Computed values

compound  symmetry  method  remark  formation energy [eV per atom]
Ag2 Cu1 Fe1 O8 Sb2  P4̄  HSE06  doubtful: it relaxed to a cell whose proportions differ from the given one's by over 8%  -0.87